r2SCAN gives the (0001) surface of Cu3In2 (P-3m1) (16.1 Å film) a surface formation energy of 1.06 J/m².
PBEsol+D3(BJ) gives the (10-10) BiKTe2 surface (R-3m, #166) (film 6.5 angstroms in thickness) (remark: doubtful: it includes the strain energy of another functional's geometry) a surface formation energy of 0.75 J/m².
HSE06 predicts that the (100) In2Pd2Zn surface (P4/mbm, #127) (film 10.3 angstroms in thickness) (remark: doubtful: it includes the strain energy of another functional's geometry) has a surface formation energy of 1.36 J/m².
PBEsol predicts that the (010) CdGe2Na6 surface (C2/m, #12) (film 5.2 angstroms in thickness) has a surface formation energy of 0.33 J/m².
PBEsol predicts that the (100) surface of Sr2CoPtO6 (I4/m) (5.2 Å film) has a surface formation energy of 0.81 J/m².
HSE06 gives the (010) surface of InBNP (Cm) (4.5 Å film) (remark: doubtful: it includes the strain energy of another functional's geometry) a surface formation energy of 0.23 J/m².
SevenNet-l3i5 (machine-learned potential) gives the (11-20) GaNZr2 surface (R3m, #160) (film 4.8 angstroms in thickness) a surface formation energy of 1.42 J/m².
PBEsol gives the (11-20) surface of TiRhZn (P-3m1) (6.5 Å film) a surface formation energy of 1.84 J/m².